First-principles data

[LAK] ScRuAl5 (#123) (remark: doubtful: it includes the strain energy of another functional's geometry): formation energy from the elements = -0.6 eV/atom
[DFT (PBEsol)] PtAu2Fe4 (#65): formation energy from the elements = 0.1 eV/atom